Simulation summary

Within SOGGA11, RuZr2Hf3N6 (space group P3m1, #156) is found to have a volume of 11.6 Å³ per atom.